With HSE, we obtain for cubic AlLiMoOs (F4̄3m) (remark: without LO-TO splitting) a highest zone-center phonon frequency of 484 cm-1.